Calculated properties

formula	system	theory	remark	isotropic part of the ²⁵Mg hyperfine tensor [MHz]	²⁵Mg axial hyperfine parameter b (A∥ = a + 2b) [MHz]
monoclinic ZrO2	C-Mg pair (C_O–Mg_Zr), charge 0, spin 1, on the O site with 3 Zr at a mean 2.09 Å, about C1 symmetry, nucleus: Mg with 6 O at 2.00 to 2.34 Å and 1 C at 2.40 Å, part of the defect, 2.4 Å from the atom with the most spin	PBEsol on HSE06 geometries	the isotropic part lacks core polarization	0.56	-0.25